First-principles data

CaInCl3 (space group Cmcm, orthorhombic)
functional: evGW0@PBEsol
calculated energy gap: 5.28 eV

InAl3N3As (space group P3m1)
functional: DFT (PBEsol)
E_f: -0.57 eV atom⁻¹

In4TeN3 (space group Pm-3m, cubic)
functional: DFT (PBEsol)
mean atomic volume: 17.5 A^3/atom

Cd3Zn2Se2Te3 (space group R3m, rhombohedral)
functional: DFT (PBEsol)
E_f: -0.43 eV atom⁻¹